First-principles data

r2SCAN meta-GGA gives BaPdPtO6 in P312 a rms displacement along one axis at 0 K (Ba) of 0.040 Å, a rms displacement along one axis at 0 K (Pd) of 0.032 Å, a rms displacement along one axis at 0 K (Pt) of 0.029 Å and a rms displacement along one axis at 0 K (O) of 0.058 Å.